Simulation summary

We ran B3LYP-D4/C-PCM on the intermediate in the aqueous cleavage of the In-P bond of In(OH)2(H2O)-PH2 (a cluster model of InP) by water (3 further explicit waters, in pure water, hydrolysis; at this point: with the bond whole and no new group other than water on the metal) and found that its d(In–P) for the bond to the leaving group is 2.767 angstrom.